Task: estimate the HSE06 hybrid DFT result for Ba4MgAg2 [P63/mmc].
Answer: density of states within about 0.4 eV of the Fermi energy 0.831 states/eV per atom

Q: What does HSE06+D3(BJ) give for SSe7Sn4 [Cm] (remark: doubtful)?
A: The conduction-band effective mass is 0.33 mₑ.

Q: What does DFT-LDA give for a neutral P-on-Ga antisite (P_Ga) (site 4 of 4) in Ga6N5P [R3] (supercell size: 24 atoms, reference: pure elements) (remark: doubtful: it includes the strain energy of another functional's geometry)?
A: The E_form is 3.4 eV.

Q: What does HSE03 give for Ca2Cl2Te(11-20) surface [P-3m1] (9.0 Å thick film)?
A: The conduction band minimum below the vacuum level is 1.9 eV.

Task: estimate the vdW-DF result for Cd on the In site (Cd_In) in AlInMg4Pt2 [P-6m2] (sublattice concentration 1/4).
Answer: density of states within about 0.4 eV of the Fermi energy 0.324 states/eV per atom

Q: What does OFR2 give for Cd on the Ag site (Cd_Ag) in AgBiLa2 [P4/mmm] (sublattice concentration 1/8) (remark: doubtful: it includes the strain energy of another functional's geometry)?
A: The energy of substitution is -0.2 eV.

Q: What does HSE06 hybrid DFT give for the (110) surface of Ti2CO [I41/amd] (9.0 Å film)?
A: The density of states within about 0.2 eV of the Fermi energy is 0.256 states/eV per atom.

Task: estimate the MACE-MPA-0+D3(BJ) (machine-learned potential) result for LiNbOS [C2/m].
Answer: heat of formation -1.8 eV/atom

Q: What does DFT-LDA give for Nb2Ru5Ta(100) surface [Pbam] (13.5 Å thick film)?
A: The density of states within about 0.2 eV of the Fermi energy is 0.726 states/eV per atom.

Task: estimate the r2SCAN meta-GGA result for a neutral vacancy on the Y sublattice (V_Y) (4-fold site) in PtRh2Y5 [Fmmm] (32-site supercell).
Answer: mean outward relaxation of the nearest neighbours around the defect 0.134 Å and largest displacement magnitude among host-lattice atoms 0.225 Å

Task: estimate the DFT (PBEsol) result for La2S2Po [P-3m1].
Answer: mean high-frequency relative permittivity 8.256 and polarization-averaged long-wavelength refractive index 2.873

Experimentally, undoped CdP2Si (chalcopyrite, I-42d) has a band gap of 2.2 eV (0 K).
Q: What does DFT (PBEsol) give for Fe on the Cd site (Fe_Cd) in CdP2Si chalcopyrite (sublattice concentration 1/10) (remark: doubtful)?
A: The calculated largest gap near EF is 0.560 eV.

Task: estimate the r2SCAN meta-GGA result for CrN3Zr2(010) surface [Immm] (9.0 Å thick film).
Answer: density of states within about 0.2 eV of the Fermi energy 0.281 states/eV per atom, DOS spin polarization near EF -10.51 % and maximum atom-resolved spin moment 3.112 Bohr magnetons

Q: What does r2SCAN+D3(BJ) give for V substituting for Sc in wolframite-type ScNbO4 [P2/c] (1 in 4)?
A: The calculated occupied-unoccupied gap is 0.914 eV.

Q: What does HISS give for Ag2CaGa(10-10) surface [R-3m] (7.8 Å thick film) (remark: doubtful: it includes the strain energy of another functional's geometry)?
A: The E_surf is 0.8 J m-2.

Q: What does r2SCAN+SOC give for AuPt2Te3(0001) surface [P-3m1] (10.2 Å thick film) (remark: doubtful: it includes the strain energy of another functional's geometry)?
A: The E_surf is 0.2 J m-2.